Relaxed structures from a DFT study of Bi on Ag's site at the 1/2⟨110⟩ edge dislocation in Ag (Fm-3m)

They can include metastable forms and reference structures, such as a clean host or a free molecule. Learned potentials proposed many of the starting structures, and made any amorphous part.

The defect in the dipole's cell (Ag743Bi), relaxed in PBEsol with the first 500 atoms held:
744
Lattice="44.7243 0 0 0.0742 28.0606 2.4825 0 0 9.93" pbc="T T T"
Ag 2.851 1.278 0.74
Ag 17.828 1.309 0.727
Ag 5.831 1.37 0.713
Ag 8.823 1.406 0.7
Ag 11.834 1.407 0.698
Ag 14.84 1.382 0.706
Ag 26.768 0.944 0.816
Ag 29.738 0.881 0.825
Ag 32.713 0.858 0.827
Ag 35.686 0.871 0.828
Ag 38.652 0.923 0.821
Ag 41.619 1.02 0.801
Ag 23.794 1.052 0.793
Ag 44.594 1.149 0.772
Ag 20.813 1.187 0.76
Ag 2.205 8.219 0.763
Ag 18.615 8.267 0.823
Ag 4.942 8.344 0.886
Ag 15.89 8.344 0.969
Ag 7.666 8.354 1.034
Ag 10.408 8.318 1.119
Ag 13.159 8.323 1.093
Ag 7.291 3.689 1.427
Ag 10.323 3.689 1.405
Ag 13.361 3.683 1.412
Ag 16.388 3.652 1.448
Ag 22.384 3.413 1.539
Ag 1.283 3.509 1.516
Ag 19.396 3.549 1.497
Ag 4.277 3.631 1.471
Ag 36.99 10.206 1.524
Ag 39.812 10.262 1.542
Ag 28.304 3.215 1.581
Ag 31.247 3.175 1.585
Ag 34.188 3.17 1.587
Ag 37.128 3.201 1.586
Ag 25.353 3.294 1.567
Ag 40.073 3.27 1.574
Ag 43.03 3.377 1.551
Ag 42.62 10.367 1.566
Ag 0.684 10.513 1.605
Ag 39.712 17.345 1.584
Ag 3.462 10.659 1.667
Ag 6.243 10.733 1.748
Ag 17.342 10.686 1.708
Ag 42.49 17.479 1.653
Ag 0.55 17.631 1.697
Ag 3.353 17.748 1.724
Ag 6.171 17.817 1.743
Ag 14.646 17.824 1.748
Ag 9.02 10.729 1.817
Ag 11.79 10.718 1.832
Ag 14.562 10.723 1.789
Ag 8.997 17.844 1.758
Ag 11.822 17.844 1.761
Ag 8.808 5.973 2.09
Ag 11.844 5.965 2.076
Ag 14.892 5.957 2.115
Ag 17.975 5.896 2.209
Ag 5.738 5.956 2.161
Ag 41.464 5.625 2.344
Ag 23.972 5.651 2.331
Ag 44.409 5.737 2.311
Ag 21.005 5.773 2.288
Ag 2.676 5.865 2.253
Ag 29.819 5.511 2.363
Ag 32.726 5.492 2.366
Ag 35.631 5.503 2.367
Ag 38.542 5.545 2.361
Ag 26.904 5.562 2.354
Ag 38.371 12.588 2.378
Ag 41.173 12.672 2.41
Ag 43.964 12.809 2.443
Ag 7.437 27.154 2.445
Ag 10.408 27.176 2.444
Ag 13.383 27.163 2.445
Ag 2.026 12.96 2.481
Ag 4.818 13.067 2.527
Ag 40.976 19.775 2.482
Ag 40.269 26.726 2.541
Ag 43.249 26.849 2.509
Ag 1.503 26.981 2.479
Ag 19.326 27.015 2.471
Ag 4.472 27.089 2.455
Ag 16.354 27.112 2.452
Ag 7.614 13.105 2.576
Ag 10.404 13.104 2.605
Ag 13.193 13.098 2.594
Ag 15.985 13.076 2.55
Ag 43.745 19.926 2.555
Ag 1.839 20.052 2.575
Ag 4.688 20.14 2.578
Ag 7.549 20.188 2.581
Ag 10.413 20.203 2.584
Ag 13.275 20.193 2.583
Ag 34.289 26.625 2.573
Ag 37.287 26.649 2.564
Ag 1.36 1.215 3.238
Ag 4.34 1.331 3.207
Ag 19.32 1.252 3.226
Ag 7.325 1.394 3.187
Ag 10.328 1.41 3.181
Ag 13.339 1.399 3.183
Ag 16.335 1.353 3.197
Ag 34.17 7.833 3.171
Ag 37.033 7.854 3.174
Ag 39.893 7.911 3.177
Ag 42.737 8.008 3.181
Ag 0.821 8.142 3.21
Ag 39.749 14.986 3.238
Ag 28.253 0.907 3.305
Ag 31.225 0.865 3.309
Ag 34.2 0.86 3.31
Ag 37.169 0.891 3.308
Ag 25.282 0.993 3.289
Ag 40.134 0.966 3.295
Ag 22.304 1.118 3.26
Ag 43.105 1.082 3.269
Ag 19.987 8.192 3.252
Ag 3.578 8.291 3.299
Ag 42.539 15.107 3.282
Ag 0.601 15.26 3.319
Ag 17.251 8.322 3.375
Ag 6.304 8.363 3.445
Ag 3.395 15.386 3.351
Ag 6.198 15.457 3.383
Ag 9.004 15.478 3.409
Ag 11.808 15.476 3.415
Ag 14.612 15.46 3.395
Ag 0.195 22.325 3.434
Ag 3.134 22.431 3.405
Ag 6.052 22.502 3.391
Ag 8.961 22.537 3.387
Ag 11.866 22.54 3.388
Ag 14.774 22.515 3.392
Ag 14.527 8.338 3.522
Ag 41.941 22.197 3.485
Ag 9.034 8.334 3.572
Ag 11.785 8.315 3.603
Ag 38.895 22.092 3.571
Ag 5.781 3.67 3.93
Ag 8.806 3.692 3.894
Ag 11.843 3.686 3.887
Ag 14.876 3.675 3.91
Ag 23.871 3.349 4.037
Ag 41.549 3.32 4.047
Ag 44.516 3.442 4.017
Ag 20.892 3.481 4.002
Ag 2.778 3.575 3.977
Ag 17.894 3.609 3.955
Ag 38.402 10.228 4.015
Ag 41.218 10.309 4.035
Ag 26.83 3.249 4.058
Ag 29.776 3.19 4.066
Ag 32.718 3.168 4.068
Ag 35.658 3.181 4.069
Ag 38.599 3.23 4.064
Ag 44.016 10.436 4.065
Ag 2.073 10.59 4.115
Ag 41.101 17.405 4.104
Ag 4.852 10.708 4.189
Ag 15.952 10.715 4.233
Ag 43.88 17.557 4.16
Ag 1.949 17.695 4.195
Ag 4.76 17.789 4.216
Ag 7.584 17.835 4.234
Ag 10.41 17.846 4.244
Ag 13.234 17.837 4.239
Ag 43.327 24.556 4.23
Ag 1.575 24.684 4.197
Ag 4.529 24.784 4.176
Ag 7.472 24.844 4.168
Ag 16.298 24.805 4.175
Ag 10.412 24.866 4.168
Ag 13.353 24.854 4.169
Ag 7.633 10.738 4.27
Ag 10.406 10.721 4.314
Ag 13.175 10.72 4.3
Ag 37.328 24.352 4.319
Ag 40.337 24.427 4.273
Ag 16.433 5.937 4.64
Ag 7.278 5.972 4.6
Ag 10.327 5.968 4.559
Ag 13.363 5.963 4.571
Ag 19.499 5.839 4.736
Ag 4.199 5.92 4.693
Ag 28.363 5.532 4.842
Ag 31.273 5.498 4.847
Ag 34.178 5.494 4.849
Ag 37.086 5.52 4.848
Ag 25.441 5.602 4.827
Ag 40.001 5.581 4.837
Ag 22.495 5.708 4.795
Ag 42.932 5.678 4.812
Ag 1.173 5.801 4.769
Ag 39.773 12.623 4.877
Ag 42.57 12.736 4.909
Ag 0.633 12.886 4.944
Ag 39.609 19.711 4.902
Ag 2.988 27.04 4.948
Ag 5.954 27.127 4.931
Ag 14.869 27.143 4.93
Ag 17.839 27.069 4.942
Ag 8.922 27.17 4.926
Ag 11.896 27.174 4.927
Ag 3.421 13.022 4.986
Ag 6.216 13.094 5.035
Ag 42.354 19.851 5.01
Ag 38.779 26.68 5.037
Ag 41.759 26.784 5.008
Ag 44.739 26.916 4.976
Ag 20.815 26.952 4.968
Ag 9.01 13.107 5.078
Ag 11.798 13.101 5.087
Ag 14.588 13.092 5.058
Ag 0.425 19.994 5.052
Ag 3.261 20.101 5.06
Ag 6.118 20.168 5.062
Ag 8.981 20.199 5.065
Ag 11.844 20.201 5.067
Ag 14.705 20.178 5.064
Ag 35.791 26.632 5.053
Ag 44.594 1.149 5.736
Ag 20.813 1.187 5.725
Ag 2.851 1.278 5.705
Ag 17.828 1.309 5.692
Ag 5.831 1.37 5.678
Ag 8.823 1.406 5.665
Ag 11.834 1.407 5.663
Ag 14.84 1.382 5.671
Ag 35.602 7.84 5.655
Ag 38.464 7.878 5.658
Ag 41.318 7.954 5.66
Ag 44.147 8.07 5.673
Ag 2.206 8.219 5.728
Ag 41.145 15.039 5.744
Ag 26.768 0.944 5.781
Ag 29.738 0.881 5.79
Ag 32.713 0.858 5.792
Ag 35.686 0.87 5.793
Ag 38.651 0.923 5.786
Ag 41.619 1.02 5.766
Ag 23.794 1.052 5.758
Ag 18.615 8.267 5.788
Ag 43.932 15.184 5.784
Ag 1.997 15.329 5.818
Ag 4.796 15.429 5.849
Ag 4.942 8.344 5.851
Ag 15.89 8.344 5.934
Ag 7.601 15.472 5.88
Ag 10.407 15.479 5.898
Ag 13.21 15.471 5.89
Ag 43.437 22.262 5.939
Ag 1.668 22.382 5.9
Ag 4.594 22.471 5.879
Ag 7.507 22.523 5.871
Ag 10.414 22.542 5.87
Ag 13.32 22.531 5.872
Ag 16.231 22.489 5.879
Ag 7.666 8.354 5.999
Ag 40.428 22.137 6.005
Ag 10.408 8.318 6.084
Ag 13.159 8.323 6.058
Ag 4.277 3.631 6.436
Ag 7.291 3.689 6.392
Ag 10.324 3.689 6.37
Ag 13.361 3.683 6.378
Ag 16.388 3.652 6.413
Ag 28.304 3.215 6.546
Ag 25.353 3.294 6.532
Ag 40.073 3.27 6.54
Ag 22.384 3.413 6.504
Ag 43.03 3.377 6.516
Ag 1.283 3.509 6.481
Ag 19.396 3.549 6.462
Ag 36.99 10.206 6.489
Ag 39.812 10.262 6.507
Ag 42.62 10.367 6.531
Ag 39.712 17.345 6.549
Ag 31.247 3.175 6.55
Ag 34.188 3.17 6.552
Ag 37.128 3.201 6.55
Ag 0.684 10.512 6.57
Ag 3.462 10.659 6.632
Ag 42.49 17.479 6.618
Ag 8.942 24.859 6.65
Ag 6.243 10.733 6.713
Ag 17.343 10.687 6.673
Ag 0.55 17.631 6.662
Ag 3.353 17.748 6.689
Ag 6.171 17.817 6.708
Ag 8.997 17.844 6.723
Ag 11.822 17.844 6.725
Ag 14.646 17.824 6.713
Ag 41.834 24.489 6.733
Ag 0.092 24.622 6.695
Ag 3.054 24.738 6.667
Ag 6.001 24.819 6.653
Ag 14.825 24.834 6.654
Ag 17.773 24.765 6.664
Ag 11.883 24.864 6.651
Ag 9.02 10.73 6.781
Ag 11.79 10.718 6.797
Ag 14.563 10.723 6.754
Ag 38.835 24.379 6.779
Ag 11.843 5.965 7.041
Ag 5.738 5.956 7.126
Ag 8.807 5.973 7.055
Ag 14.893 5.957 7.08
Ag 2.676 5.865 7.218
Ag 17.974 5.896 7.174
Ag 29.819 5.511 7.328
Ag 32.726 5.492 7.331
Ag 35.631 5.503 7.332
Ag 38.542 5.546 7.326
Ag 26.904 5.562 7.319
Ag 41.464 5.625 7.309
Ag 23.972 5.651 7.296
Ag 44.409 5.737 7.276
Ag 21.005 5.773 7.252
Ag 38.371 12.589 7.343
Ag 41.173 12.673 7.375
Ag 43.964 12.809 7.408
Ag 2.026 12.96 7.446
Ag 40.976 19.775 7.447
Ag 1.503 26.981 7.444
Ag 19.326 27.015 7.436
Ag 4.472 27.089 7.42
Ag 16.354 27.112 7.416
Ag 7.437 27.154 7.41
Ag 10.408 27.176 7.409
Ag 13.383 27.163 7.411
Ag 4.818 13.067 7.492
Ag 7.614 13.105 7.541
Ag 15.985 13.076 7.515
Ag 43.745 19.926 7.52
Ag 1.839 20.052 7.54
Ag 4.688 20.14 7.543
Ag 7.549 20.188 7.546
Ag 10.413 20.203 7.549
Ag 13.275 20.193 7.548
Ag 34.289 26.625 7.538
Ag 37.287 26.649 7.529
Ag 40.269 26.726 7.506
Ag 43.249 26.849 7.474
Ag 10.404 13.104 7.57
Ag 13.192 13.098 7.559
Ag 10.327 1.41 8.146
Ag 13.339 1.398 8.148
Ag 34.17 7.833 8.136
Ag 37.033 7.854 8.139
Ag 39.893 7.911 8.141
Ag 42.737 8.008 8.146
Ag 22.304 1.118 8.225
Ag 43.105 1.082 8.234
Ag 1.36 1.215 8.203
Ag 4.34 1.331 8.172
Ag 19.32 1.252 8.191
Ag 7.325 1.394 8.152
Ag 16.335 1.353 8.162
Ag 0.821 8.142 8.175
Ag 19.987 8.192 8.217
Ag 39.749 14.986 8.203
Ag 42.539 15.107 8.247
Ag 28.253 0.907 8.27
Ag 31.225 0.865 8.274
Ag 34.2 0.86 8.275
Ag 37.169 0.891 8.273
Ag 25.282 0.993 8.254
Ag 40.134 0.966 8.26
Ag 3.578 8.291 8.264
Ag 17.251 8.322 8.34
Ag 0.601 15.26 8.284
Ag 3.395 15.386 8.316
Ag 6.198 15.457 8.348
Ag 6.304 8.363 8.41
Ag 9.004 15.478 8.374
Ag 11.808 15.476 8.38
Ag 14.612 15.46 8.36
Ag 41.941 22.198 8.45
Ag 0.196 22.325 8.399
Ag 3.134 22.43 8.37
Ag 6.052 22.502 8.356
Ag 8.961 22.537 8.352
Ag 11.866 22.54 8.353
Ag 14.774 22.515 8.357
Ag 9.034 8.333 8.537
Ag 14.527 8.338 8.487
Ag 38.895 22.092 8.536
Ag 11.785 8.315 8.568
Ag 2.778 3.575 8.942
Ag 17.894 3.609 8.92
Ag 5.782 3.67 8.895
Ag 8.805 3.692 8.86
Ag 11.843 3.686 8.852
Ag 14.877 3.675 8.874
Ag 26.83 3.249 9.023
Ag 29.776 3.19 9.031
Ag 32.718 3.168 9.033
Ag 35.658 3.181 9.034
Ag 38.599 3.23 9.029
Ag 23.871 3.349 9.002
Ag 41.55 3.319 9.012
Ag 44.516 3.442 8.982
Ag 20.893 3.481 8.967
Ag 38.402 10.228 8.98
Ag 41.218 10.309 9
Ag 44.016 10.436 9.03
Ag 2.073 10.59 9.08
Ag 41.101 17.405 9.068
Ag 43.88 17.557 9.124
Ag 4.529 24.783 9.141
Ag 7.472 24.844 9.133
Ag 16.298 24.805 9.14
Ag 10.413 24.866 9.133
Ag 13.353 24.854 9.134
Ag 4.852 10.708 9.154
Ag 7.633 10.737 9.235
Ag 15.952 10.715 9.198
Ag 1.949 17.695 9.159
Ag 4.761 17.789 9.18
Ag 7.584 17.835 9.198
Ag 10.41 17.847 9.208
Ag 13.234 17.837 9.203
Ag 40.337 24.427 9.238
Ag 43.327 24.556 9.195
Ag 1.575 24.684 9.162
Ag 10.405 10.721 9.279
Ag 13.175 10.721 9.265
Ag 37.328 24.352 9.284
Ag 10.328 5.968 9.524
Ag 13.363 5.963 9.535
Ag 16.434 5.937 9.606
Ag 7.278 5.973 9.566
Ag 1.173 5.801 9.734
Ag 19.5 5.839 9.701
Ag 4.199 5.92 9.658
Ag 28.363 5.532 9.807
Ag 31.273 5.498 9.812
Ag 34.178 5.494 9.814
Ag 37.086 5.52 9.813
Ag 25.441 5.602 9.792
Ag 40.001 5.581 9.802
Ag 22.495 5.708 9.76
Ag 42.932 5.678 9.777
Ag 39.773 12.623 9.842
Ag 42.57 12.736 9.874
Ag 0.633 12.886 9.909
Ag 39.609 19.711 9.866
Ag 44.739 26.916 9.94
Ag 2.988 27.04 9.912
Ag 20.815 26.952 9.932
Ag 5.954 27.127 9.895
Ag 14.869 27.143 9.894
Ag 17.839 27.069 9.906
Ag 8.921 27.17 9.89
Ag 11.896 27.174 9.892
Ag 3.421 13.022 9.951
Ag 6.216 13.094 10
Ag 9.01 13.106 10.043
Ag 14.588 13.092 10.023
Ag 42.354 19.851 9.974
Ag 0.425 19.994 10.016
Ag 3.261 20.101 10.024
Ag 6.118 20.168 10.026
Ag 8.981 20.199 10.029
Ag 11.844 20.201 10.031
Ag 14.705 20.178 10.028
Ag 35.791 26.632 10.017
Ag 38.779 26.68 10.001
Ag 41.759 26.784 9.972
Ag 11.798 13.101 10.052
Ag 35.602 7.84 10.62
Ag 38.464 7.878 10.623
Ag 41.318 7.954 10.625
Ag 44.147 8.07 10.638
Ag 41.145 15.039 10.708
Ag 43.932 15.184 10.748
Ag 1.997 15.329 10.782
Ag 4.796 15.429 10.813
Ag 7.601 15.472 10.844
Ag 4.595 22.471 10.843
Ag 7.507 22.523 10.835
Ag 10.414 22.542 10.834
Ag 13.32 22.531 10.836
Ag 16.231 22.489 10.843
Ag 10.406 15.479 10.862
Ag 13.21 15.471 10.854
Ag 43.437 22.262 10.903
Ag 1.668 22.382 10.864
Ag 40.428 22.137 10.969
Ag 3.054 24.739 11.631
Ag 6.002 24.819 11.617
Ag 14.825 24.834 11.618
Ag 17.773 24.765 11.628
Ag 8.943 24.859 11.614
Ag 11.883 24.864 11.615
Ag 38.835 24.379 11.743
Ag 41.834 24.489 11.697
Ag 0.092 24.622 11.659
Ag 27.019 7.885 0.698
Ag 24.176 7.976 0.705
Ag 21.37 8.112 0.734
Ag 28.518 10.208 1.535
Ag 31.339 10.194 1.515
Ag 34.165 10.188 1.511
Ag 25.702 10.273 1.559
Ag 22.904 10.403 1.585
Ag 20.12 10.56 1.633
Ag 28.634 17.305 1.568
Ag 25.783 17.376 1.635
Ag 23.013 17.516 1.65
Ag 20.241 17.665 1.692
Ag 17.45 17.77 1.722
Ag 32.775 19.723 2.143
Ag 30.02 19.714 2.181
Ag 35.523 19.691 2.206
Ag 32.762 12.557 2.335
Ag 35.566 12.557 2.347
Ag 27.279 19.718 2.298
Ag 38.249 19.676 2.346
Ag 27.154 12.583 2.408
Ag 29.957 12.566 2.358
Ag 24.357 12.7 2.425
Ag 24.534 19.821 2.448
Ag 21.564 12.848 2.45
Ag 18.776 12.993 2.494
Ag 21.772 19.963 2.548
Ag 25.291 26.759 2.538
Ag 22.304 26.888 2.504
Ag 18.966 20.084 2.575
Ag 16.128 20.158 2.581
Ag 31.288 26.638 2.572
Ag 28.285 26.675 2.558
Ag 34.166 14.928 3.146
Ag 31.308 7.837 3.171
Ag 25.595 7.928 3.183
Ag 28.448 7.863 3.177
Ag 22.768 8.041 3.196
Ag 28.585 14.939 3.216
Ag 31.378 14.935 3.152
Ag 36.956 14.931 3.184
Ag 25.78 15.004 3.262
Ag 22.986 15.137 3.281
Ag 20.201 15.292 3.313
Ag 17.409 15.405 3.354
Ag 20.632 22.363 3.44
Ag 17.691 22.459 3.407
Ag 23.62 22.237 3.502
Ag 26.688 22.13 3.578
Ag 29.767 22.087 3.642
Ag 32.79 22.071 3.671
Ag 35.825 22.059 3.651
Ag 32.785 17.318 3.918
Ag 35.551 17.299 3.947
Ag 27.109 10.238 4.032
Ag 29.929 10.201 4.005
Ag 32.754 10.187 3.992
Ag 35.58 10.192 3.998
Ag 27.215 17.335 4.018
Ag 30.021 17.317 3.953
Ag 38.325 17.309 4.024
Ag 24.3 10.336 4.052
Ag 21.508 10.477 4.086
Ag 18.73 10.632 4.149
Ag 24.403 17.434 4.088
Ag 21.633 17.589 4.152
Ag 18.85 17.723 4.189
Ag 16.048 17.801 4.218
Ag 22.227 24.591 4.232
Ag 19.252 24.718 4.194
Ag 34.307 24.344 4.347
Ag 28.25 24.384 4.308
Ag 31.278 24.36 4.344
Ag 25.23 24.456 4.273
Ag 31.393 19.724 4.632
Ag 34.149 19.71 4.644
Ag 28.645 19.715 4.705
Ag 31.364 12.558 4.822
Ag 34.168 12.552 4.819
Ag 36.971 12.566 4.843
Ag 25.906 19.742 4.84
Ag 36.886 19.672 4.753
Ag 25.752 12.641 4.896
Ag 28.559 12.576 4.864
Ag 22.954 12.765 4.915
Ag 20.168 12.922 4.953
Ag 17.379 13.043 5.003
Ag 23.166 19.879 4.99
Ag 20.381 20.026 5.047
Ag 26.787 26.706 5.029
Ag 29.782 26.651 5.048
Ag 23.801 26.814 5.002
Ag 17.553 20.125 5.06
Ag 32.79 26.629 5.057
Ag 32.779 14.929 5.623
Ag 35.564 14.924 5.643
Ag 29.878 7.844 5.654
Ag 32.741 7.829 5.652
Ag 27.019 7.887 5.661
Ag 24.176 7.976 5.667
Ag 21.368 8.108 5.697
Ag 29.991 14.932 5.655
Ag 38.355 14.949 5.693
Ag 27.184 14.965 5.712
Ag 24.375 15.056 5.746
Ag 21.588 15.213 5.778
Ag 18.803 15.355 5.815
Ag 16.009 15.437 5.857
Ag 22.127 22.294 5.948
Ag 19.16 22.413 5.903
Ag 25.164 22.163 6.019
Ag 28.254 22.126 6.085
Ag 31.286 22.082 6.143
Ag 34.306 22.063 6.15
Ag 37.358 22.066 6.098
Ag 28.642 17.333 6.402
Ag 31.408 17.318 6.405
Ag 34.17 17.308 6.406
Ag 28.52 10.205 6.498
Ag 31.345 10.186 6.476
Ag 34.168 10.186 6.476
Ag 25.701 10.271 6.521
Ag 22.898 10.393 6.546
Ag 36.938 17.295 6.464
Ag 25.793 17.38 6.473
Ag 20.118 10.557 6.598
Ag 23.02 17.503 6.604
Ag 20.243 17.66 6.652
Ag 17.451 17.768 6.686
Ag 23.734 24.514 6.73
Ag 20.739 24.655 6.692
Ag 35.821 24.342 6.818
Ag 26.738 24.417 6.775
Ag 29.767 24.378 6.814
Ag 32.794 24.352 6.832
Ag 30.017 19.726 7.142
Ag 32.772 19.721 7.108
Ag 35.521 19.69 7.171
Ag 27.273 19.795 7.221
Ag 29.971 12.541 7.316
Ag 32.769 12.553 7.299
Ag 35.569 12.555 7.312
Ag 38.247 19.675 7.31
Ag 27.154 12.575 7.356
Ag 24.342 12.672 7.381
Ag 21.558 12.844 7.415
Ag 24.538 19.797 7.413
Ag 18.775 12.992 7.46
Ag 21.779 19.954 7.508
Ag 18.971 20.081 7.538
Ag 16.13 20.157 7.544
Ag 31.287 26.639 7.537
Ag 28.282 26.676 7.523
Ag 25.292 26.757 7.498
Ag 22.309 26.88 7.466
Ag 31.309 7.834 8.135
Ag 25.594 7.923 8.145
Ag 28.449 7.858 8.141
Ag 28.613 14.87 8.148
Ag 31.392 14.927 8.114
Ag 34.173 14.926 8.112
Ag 36.959 14.931 8.149
Ag 22.766 8.037 8.16
Ag 25.754 14.929 8.2
Ag 22.978 15.131 8.244
Ag 20.196 15.29 8.279
Ag 17.407 15.405 8.319
Ag 20.64 22.357 8.403
Ag 17.694 22.457 8.371
Ag 23.641 22.226 8.461
Ag 26.704 22.162 8.546
Ag 29.771 22.111 8.601
Ag 32.796 22.073 8.637
Ag 35.827 22.06 8.615
Ag 30.071 17.321 8.904
Ag 32.803 17.317 8.883
Ag 35.557 17.3 8.913
Ag 27.108 10.224 8.993
Ag 29.93 10.191 8.971
Ag 32.753 10.189 8.957
Ag 35.578 10.194 8.964
Ag 24.298 10.323 9.017
Bi 27.214 17.34 8.986
Ag 38.327 17.309 8.989
Ag 21.509 10.479 9.053
Ag 18.732 10.632 9.116
Ag 24.349 17.442 9.073
Ag 21.613 17.59 9.117
Ag 18.843 17.723 9.154
Ag 16.046 17.801 9.183
Ag 25.227 24.471 9.237
Ag 22.234 24.586 9.191
Ag 19.256 24.715 9.157
Ag 34.31 24.345 9.312
Ag 28.253 24.399 9.284
Ag 31.284 24.364 9.311
Ag 31.403 19.726 9.597
Ag 34.155 19.714 9.609
Ag 36.889 19.673 9.718
Ag 28.661 19.798 9.681
Ag 28.558 12.554 9.825
Ag 31.36 12.559 9.79
Ag 34.163 12.556 9.785
Ag 36.969 12.567 9.81
Ag 25.879 19.836 9.844
Ag 25.75 12.615 9.86
Ag 22.96 12.769 9.883
Ag 20.172 12.927 9.919
Ag 17.381 13.043 9.969
Ag 23.145 19.885 9.958
Ag 20.371 20.029 10.013
Ag 17.549 20.125 10.025
Ag 32.793 26.63 10.023
Ag 26.785 26.713 9.997
Ag 29.786 26.655 10.015
Ag 23.797 26.82 9.967
Ag 29.878 7.843 10.622
Ag 32.739 7.833 10.617
Ag 29.982 14.933 10.622
Ag 32.771 14.934 10.591
Ag 35.56 14.927 10.61
Ag 27.18 14.897 10.716
Ag 38.353 14.949 10.659
Ag 24.382 15.063 10.717
Ag 21.595 15.22 10.744
Ag 16.01 15.438 10.823
Ag 18.807 15.357 10.781
Ag 22.12 22.302 10.912
Ag 19.159 22.416 10.867
Ag 25.137 22.213 10.997
Ag 28.221 22.128 11.081
Ag 31.275 22.076 11.109
Ag 34.304 22.064 11.116
Ag 37.358 22.066 11.064
Ag 31.402 17.319 11.376
Ag 34.168 17.311 11.375
Ag 36.938 17.296 11.431
Ag 26.734 24.427 11.746
Ag 23.716 24.534 11.703
Ag 20.737 24.659 11.656
Ag 32.791 24.349 11.797
Ag 35.82 24.343 11.784
Ag 29.769 24.373 11.781
